DFT results

- Si-I, point defect Cl_{Si}, in the q = +1 charge state: DFT (r2SCAN) (remark: rough, as its electronic state depends on the k-points; its structure depends on the supercell's size) displacement of Cl from the lattice site 0.34 Å
- C [Fd-3m], Cl on C's site, charge +2, 1 unpaired electron: DFT (r2SCAN) displacement of Cl from the lattice site 0.14 Å
- wurtzite BeO, point defect Cl_{O}, in the q = +1 charge state: DFT (r2SCAN) displacement of Cl from the lattice site 0.04 Å
- c-BN, point defect Cl_{N}, in the q = +2 charge state: DFT (r2SCAN) displacement of Cl from the lattice site 0.00 Å